Computed values

Hf5C3P2 in R-3m by DFT-r2SCAN -> formation energy from the elements -1.25 eV per atom
Fe₄Ti₃Si in Im-3m by MACE-MPA-0 (machine-learned potential) -> formation energy from the elements -0.47 eV per atom
CuSnAs in R-3m by rev-vdW-DF2 -> atomic volume 21.1 Å³ per atom
alpha-Sn in Fd-3m, applied [001]–[110] shear of +4.5% by HSE12s -> mean density of states in a window of roughly ±0.2 eV centred on EF 0.020 states/eV per atom